r²SCAN predicts that neutral Ar in an interstitial position (Ar_i) in Sn2SrTe3 in #26 (24-atom simulation cell) has a calculated largest Eg near the Fermi energy of 0.768 eV and a calculated occupied-unoccupied gap of 0.768 eV.
LDA predicts that the CdCaBaPAs(100) surface in #36 (thickness t = 8.7 Å) has a conduction band minimum below the vacuum level of 3.26 eV.
LDA predicts that a Mg substitutional on Sb (Mg_Sb) in BiSbAs2 in #160 (1 out of 7) (remark: doubtful: it includes the strain energy of another functional's geometry) has an energy of substitution of -0.64 eV.
PBEsol predicts that a neutral Ir monovacancy (V_Ir) (site 1 of 3) in Ir5Ta3 in #65 (32-atom simulation cell) has a N(E) within ~0.4 eV of EF of 0.701 states/eV per atom.
PBEsol gives Ru2CaO6 in #162 a frequency of the lowest Γ-point optical mode (negative values denote imaginary frequencies) of 146.3 cm^-1.
rVV10 predicts that a 2D sheet of Mn2TiS6 in #12 (2 ML) has a cleavage energy Ecl of 0.42 J/m².
GAM gives Nb substituting for W in triclinic CuWO4 in P-1 (1 in 4) (remark: not the ground state) a net μ_spin per cell of 2.992 μB and a largest local spin magnetic moment μ_spin of 0.545 μB.
PBEsol predicts that the Li2NaSb(110) surface in #225 (thickness t = 21.5 Å) has a specific surface energy of 0.56 J/m².
PBEsol gives CaCuBi in P63mc a second-order elastic constant C33 of 61.34 GPa, a second-order elastic constant C44 of 43.43 GPa, a Hill-averaged Poisson ratio of 0.235, an isotropic aggregate VP of 3.650 km s⁻¹, an aggregate shear-wave velocity VS of 2.147 km s⁻¹ and a θD from elastic constants of 249.3 K.
PBEsol gives a (11-20) slab of PtSrAs (thickness ≈ 11 Å, indices referred to the ordered cell, Na substituted for the outermost Sr) a vacuum work function of 4.27 eV.
PBEsol predicts that TaCuLi2Te4 in #111 (remark: doubtful) has a volume per atom of 30.8 Å³ per atom.
SG4 gives CuAuCs2Se2 in #12 (remark: doubtful: it includes the strain energy of another functional's geometry) a ΔHf of -0.67 eV/atom.